Ge in Fd-3m, interstitial Au at the coherent twin boundary on (111), charge +1 by r2SCAN (VASP) (remark: not checked against measurements; the reference site may not be converged) => segregation energy for the most stable site in the planar fault, with negative values meaning binding -0.122 eV
Ru in P63/mmc, P on Ru's site at the I1 stacking fault on (0001) by RPBE on r2SCAN geometries (remark: not checked against measurements) => E_seg at the site nearest the fault plane, negative for binding -0.239 eV
In occupying a single Si vacancy 0.6 Å below the δ-Ni2Si(100) surface with Ni termination, axes b < a < c, In relaxes off the site by RPBE on rescaled rev-vdW-DF2 geometries (remark: the same calculation in rev-vdW-DF2 missed its lab check on pure metals; run without spin, though it may be magnetic) => seg. energy (ref. like site at depth 3.5 Å, negative favors this site) -1.02 eV
ZnO in P63mc, interstitial Na at the inversion domain boundary of the type IDB* on (10-10), charge +1 by HSE06 on r2SCAN geometries (remark: not checked against measurements) => segregation energy for the most stable site in the planar fault, with negative values meaning binding -0.763 eV